Simulation summary

CH₃OH on Mo(321)
functional: detailed balance with unit sticking on optB88-vdW//rev-vdW-DF2
remark: the same calculation in rev-vdW-DF2 missed its lab check on binding energies
log10 of the desorption rate constant in s⁻¹ (200 °C): 5.7
log10 of the desorption rate constant in s⁻¹ (300 °C): 7.5
log10 of the desorption rate constant in s⁻¹ (400 °C): 8.7

tricarbonyl(1,3-cyclohexadiene)ruthenium adsorbed on Si(100)-(2×1), with one OH and one H on each dimer, and every OH on the same side of the row, molecular adsorption, coverage 0.85 nm⁻²
functional: rev-vdW-DF2//r2SCAN+rVV10
remark: not checked against measurements
adsorption energy (negative if bound): -0.59 eV

prereaction complex for the addition MoOCl₄(g) + BH₃(g) → MoH(BH₂O)Cl₄(g), spin singlet
functional: PBE0-D3(BJ)//ωB97X-D3(BJ)
remark: not checked against measurements
enthalpy at 298 K relative to the separated reactants: -51.7 kJ/mol

amorphous InGaZnO4 of low density (4.75 g/cm³), Zn atom (bonded to 4 O; 3.23 Å from the defect) at an O vacancy holding one H (charge +1; as H on metal; the missing O was bonded to 1 In and 2 Ga; nearest metals In at 2.0 Å, Ga at 2.7 Å, Ga at 2.9 Å, Zn at 3.2 Å and Zn at 3.3 Å)
functional: r²SCAN
remark: such values missed their lab check; a learned potential made the glass; includes a lasting rearrangement of the glass; the sign means little, as η is near 1
quadrupole coupling C_Q of ⁶⁷Zn: 28.0 MHz
field-gradient asymmetry η: 0.99

3R-MoS₂ (R3m, rhombohedral), interstitial hydrogen atom
functional: HSE06
remark: a lower state may be missing; not checked against measurements
highest stable charge: 1 e
lowest stable charge: -1 e

lithium interstitial in amorphous Zr₂Al₂O₇, in the 0 charge state, mean over the most stable site of each cell
functional: DD-PBE0 on r2SCAN geometries
remark: not checked against measurements; a learned potential made the glass; charge or spin leaves the guest in some cells
solution energy (against a free Li atom): -2.18 eV

V_O at the 180° domain wall parallel to (010) in the polar orthorhombic Pca2₁ phase of HfO₂, opposite tetragonal-mode signs in the two domains, no polar-layer offset (locally Pbca), q = 0, defect at nonpolar parent coordinates (0.25, 0.25, 0.25), 4-coordinate O site, 53 Å² of DW per defect, DW motion with O crossing the cation plane
functional: r2SCAN+rVV10
remark: not checked against measurements
barrier for the wall to step through the defect (easier direction): 0.867 eV
barrier for the wall to step through the defect (harder direction): 0.868 eV
highest overall climb for the wall to pass the defect (easier direction): 0.868 eV
highest overall climb for the wall to pass the defect (harder direction): 0.874 eV
barrier for the same area of wall without the defect: 0.826 eV

4H-SiC (P6₃mc, hexagonal), interstitial titanium atom, 4H polytype, charge +1, spin 3/2, about C3v symmetry, nucleus: Si with 4 C at 1.86 to 1.97 Å and 1 Ti at 2.47 Å, 2.47 Å from the atom with the most spin, mean of 3 alike
functional: PBEsol on HSE06 geometries
net spin on the atom (in its Voronoi cell): 0.080 electrons

a-InZnO (In:Zn = 1:3), metal atom (of those within 4 Å) whose 1s level changes most at interstitial H (charge +1)
functional: HSE06 on r2SCAN geometries
remark: such values missed their lab check; a learned potential made the glass; some sites include a lasting rearrangement of the glass
size of the quadrupole coupling C_Q of ⁶⁷Zn (mean over 15 sites where that is Zn): 25.3 MHz
size of the quadrupole coupling C_Q of ⁶⁷Zn (lowest of 15 sites where that is Zn): 7.8 MHz
size of the quadrupole coupling C_Q of ⁶⁷Zn (highest of 15 sites where that is Zn): 42.6 MHz
scatter (1σ) of the size of the quadrupole coupling C_Q of ⁶⁷Zn (over 15 sites where that is Zn): 11.1 MHz

rutile MgF₂ (P4₂/mnm, tetragonal), arsenic substitutional on fluorine
functional: DD-RSH-CAM
remark: this charge state isn't settled
distance from the As atom to its nearest neighbour, Mg (charge -2): 2.36 Å
displacement of the As atom from the lattice site (charge -2): 1.10 Å

freestanding monolayer 2H-MoSe₂ with O₂ at the Se site
functional: HSE06
remark: such values missed their lab check
transition level above valence band (+1/0): -0.22 eV
transition level below conduction band (+1/0): 2.20 eV
transition level relative to the vacuum level (+1/0): -5.94 eV
transition level above valence band (0/-1): 2.01 eV
transition level below conduction band (0/-1): -0.04 eV
transition level relative to the vacuum level (0/-1): -3.71 eV

monoclinic ordered In₀.₁₂₅Al₀.₈₇₅N (Cm, monoclinic), interstitial boron atom, ordered alloy, chemical potentials referenced to the elemental phases
functional: rev-vdW-DF2 with HSE06 band edges
remark: a lower state may be missing; an unsure finite-size correction; not checked against measurements
formation energy with Fermi level in mid gap: 3.17 eV
most stable charge with Fermi level in mid gap: 3 e

alpha-quartz SiO2 (P3221), Au on Si's site, charge -2, spin 1/2, about C1 symmetry, nucleus: Au with 4 O at 1.97 to 2.38 Å, part of the defect and with the most spin
functional: HSE06
remark: transition-metal guests' couplings missed their lab check; the orbital term is left out, and may be large
principal ¹⁹⁷Au hyperfine value (smallest in size): 427 MHz
principal ¹⁹⁷Au hyperfine value (middle in size): 463 MHz
principal ¹⁹⁷Au hyperfine value (largest in size): 501 MHz
core-polarization part of the isotropic ¹⁹⁷Au hyperfine coupling: -73.6 MHz

polar o-Hf₀.₂₅Zr₀.₇₅O₂ with 3.12% of the cations replaced by Ge, zero pressure, one Zr₂₄Hf₇GeO₆₄ SQS
functional: r2SCAN+rVV10
mean static permittivity (at fixed strain): 24.4
static permittivity along the long axis a (at fixed strain): 20.5
static permittivity along b (at fixed strain): 26.4
static permittivity along the polar axis c (at fixed strain): 26.3

gaseous MgCp(NHMe), name: (cyclopentadienyl)(methylamido)magnesium
functional: ωB97M-V//ωB97X-D3(BJ)
change in the cation's energy on relaxing from the neutral's geometry: -0.26 eV

gas-phase reaction Ta(NtBu)Cl3 → Ta(NtBu)Cl2 + Cl
functional: CCSD(T)//PBE0-D3(BJ)
bond dissociation enthalpy at 298 K: 470.5 kJ/mol

Si-O bond-breaking step in the wet etch of Si(OH)₃-OAl(OH)₂(H₂O) (cluster model of Al silicate) by aqueous F⁻, 3 extra explicit H2O, [etchant] = 1 M, associative pathway
functional: ωB97M-V/SMD//B3LYP-D4
remark: this method missed its lab check; includes the metal's uptake of water; the metal may hold too few waters; forms with a further bridge, which can be much lower, were left out
Gibbs energy of the reactant complex relative to the separated reactants (25 °C): -15.9 kJ/mol
Gibbs energy of the first transition state relative to the separated reactants (Si-F forms, 25 °C): 48.0 kJ/mol
Gibbs energy of the intermediate relative to the separated reactants (adduct, 25 °C): 5.6 kJ/mol
Gibbs energy of the second transition state relative to the separated reactants (Si-O breaks, 25 °C): 11.6 kJ/mol
Gibbs energy of the product complex relative to the separated reactants (25 °C): -10.1 kJ/mol

gaseous GeMeBr2, name: dibromo(methyl)germanium
functional: binary-encounter-Bethe (BEB) theory on Hartree-Fock orbitals with an ωB97M-V threshold
remark: not checked against measurements
electron-impact ionization rate coefficient (Maxwellian electrons, kT = 2 eV): 4.8e-16 m³/s
electron-impact ionization rate coefficient (Maxwellian electrons, kT = 3 eV): 3.7e-15 m³/s
electron-impact ionization rate coefficient (Maxwellian electrons, kT = 5 eV): 2.3e-14 m³/s
electron-impact ionization rate coefficient (Maxwellian electrons, kT = 10 eV): 1.1e-13 m³/s

gas-phase ligand exchange Ir(acac)(CO)2 + SiH3N(CH3)2 → Ir(N(CH3)2)(CO)2 + SiH3OC(CH3)(CHC(CH3)(O)), acac: acetylacetonate
functional: r2SCAN-D4//ωB97X-D3(BJ)
remark: not checked against measurements
reaction enthalpy at 298 K: 123.1 kJ/mol

the reaction MoO(OH)* + H* → MoO* + H2O* on Mo/Si-terminated tetragonal MoSi2(110)
functional: optB88-vdW//rev-vdW-DF2
remark: the same calculation in rev-vdW-DF2 missed its lab check; the saddle is only one stage's, and another may be higher; DFT didn't follow the whole path
activation barrier from the separately adsorbed reactants: 1.94 eV

H diffusion along the coincidence interface of Ru(0001) with Ti-terminated TiN(111), matched at 16:13 surface cells, rotated by 13.9°, TiN strained by 0.3% and 0.3%
functional: PBEsol
remark: the same calculation in r2SCAN missed its lab check; an idealized interface
migration barrier of the interstitial H (along [2-1-10]): 0.69 eV
migration barrier of the interstitial H (along [01-10]): 0.69 eV

thermal ALD of CoSi2 on Si-terminated CoSi2(111) from Co(tmeda)Cl2, then Si2H6, doses: 10 Pa for 2 s then 100 Pa for 10 s, with 5 s purges, tmeda: tetramethylethylenediamine
functional: a mean-field microkinetic model on RPBE//rev-vdW-DF2 (worse than guessing on published processes)
remark: this model missed its lab check; growth from the precursor alone may be false; the precursor already loosens a ligand as it lands; the model has no sink for the precursor's carbon, so any that stays limits growth; some by-products' volatility is assumed; saturation is unsure, as dense layers rebuild the surface; no growth of CoSi2; that may be false, as this functional puts deposition too far uphill
net Co growth per cycle (400 °C): 0.00 atoms/nm²
net Si growth per cycle (400 °C): 0.0063 atoms/nm²

AlN(10-10), with one NH2 on each top Al and one H on each top N, reaction N-AlEt2* + NH3 → N-AlEt(NH2)* + C2H6 (co-reactant's ligand exchange; following N-H* + AlEt3 → N-AlEt2* + C2H6; the grafted Al is bonded to one N and one NH2 of the surface), 0.93 nm² cell
functional: rev-vdW-DF2//r2SCAN+rVV10
remark: r2SCAN+rVV10 missed its lab check on barriers; a higher saddle may lie on the way
activation barrier (from the adsorbed state): 1.36 eV
transition-state energy (relative to the separated reactants): 0.98 eV
reverse barrier (from the adsorbed products): 1.95 eV

In-Ga-Zn oxide (amorphous, 1:3:6 metal atomic ratio), O atom (bonded to 1 Ga and 3 Zn; 3.16 Å from the defect) at an O vacancy (charge +2; the missing O was bonded to 1 Ga and 3 Zn; nearest metals Zn at 1.9 Å, Zn at 2.4 Å, Ga at 2.8 Å, Zn at 3.0 Å and Zn at 3.1 Å)
functional: LAK on r2SCAN geometries
remark: such values missed their lab check; a learned potential made the glass
quadrupole coupling C_Q of ¹⁷O: 1.55 MHz

aqueous Si–O cleavage reaction between NH₂OH (reacting at its O site) and Si(OH)₂F-OSiH₃ (a molecular model of SiO₂), 3 extra explicit H2O, [etchant] = 1 M, associative pathway
functional: DLPNO-CCSD(T)/CBS//B3LYP-D4 plus ωB97M-V/SMD solvation
remark: this method missed its lab check
Gibbs energy barrier at 25 °C (largest rise from the reactants or any minimum reached first): 81.7 kJ/mol
log10 of the Eyring rate per bond in s⁻¹ (25 °C, 1 mol/L of etchant): -1.5

gas-phase dissociative electron attachment e⁻ + Te(NMe2)2 → Te(NMe2) + NMe2⁻
functional: PBE0-D3(BJ)//ωB97X-D3(BJ)
remark: not checked against measurements
thermochemical threshold energy at 0 K: 1.24 eV

anosovite-type Ta₃N₅, nickel substitutional on tantalum, site 8f (6 N, ⟨d⟩ = 2.09 Å), Δμ(Ni) = 0 eV, Δμ(Ta) = -1.68 eV
functional: r2SCAN with HSE06 band edges
remark: not checked against measurements
formation energy with Fermi level at valence band top (charge -1): 6.37 eV
formation energy with Fermi level at valence band top (charge -2): 7.48 eV
formation energy with Fermi level at valence band top (charge -3): 8.86 eV
formation energy with Fermi level at valence band top (charge -4): 11.77 eV
formation energy with Fermi level in mid gap: 5.21 eV

dissociative electron attachment to gas-phase CF₃CF=CH₂ giving F⁻ + CF₃CCH₂, parent molecule: 2,3,3,3-tetrafluoropropene
functional: r2SCAN-D4//ωB97X-D3(BJ)
remark: not checked against measurements
thermochemical threshold energy at 0 K: 1.85 eV

reaction Mo(CH3NCH2)(N(CH3)2)3* → Mo(N(CH3)2)3* + CH3NCH2* on Si-terminated Mo3Si(110)
functional: rev-vdW-DF2
Mo-C distance in the transition state (breaking bond): 3.26 Å
magnitude of the transition state's imaginary frequency (rigid slab): 94 cm-1
net Bader charge on the adsorbate in the transition state: -1.29 e
zero-point correction to the forward barrier: 0.01 eV

amorphous In-Ga-Zn oxide (In:Ga:Zn = 1:1:4), O atom (of a hydroxyl; neighbours In at 2.27 Å (which has 6 O), In at 2.32 Å (6 O), In at 2.44 Å (5 O); H at 1.004 Å; 1.0 Å from the defect) at interstitial H (charge -1; as a hydroxyl; nearest metals Ga at 2.5 Å, In at 2.5 Å, In at 2.6 Å, In at 2.7 Å and Zn at 2.8 Å)
functional: HSE06 on r2SCAN geometries
remark: such values missed their lab check; a learned potential made the glass; it may ionize in a larger cell; metals trap two of the electrons, and in HSE06 such forms are almost never as stable as charge +1; includes a lasting rearrangement of the glass
quadrupole coupling C_Q of ¹⁷O: -3.43 MHz
field-gradient asymmetry η: 0.56

α-Al₂O₃, copper substitutional on aluminum, neutral charge state, spin magnetic moment 2 μB
functional: r²SCAN
displacement of Cu from the lattice site: 0.01 Å

electron-attachment-induced cleavage of vapor-phase PH₂(OH) into neutral PH(OH) and the atomic hydrogen anion
functional: CCSD(T)//ωB97X-D3(BJ)
remark: not checked against measurements
thermochemical threshold energy at 0 K: 2.53 eV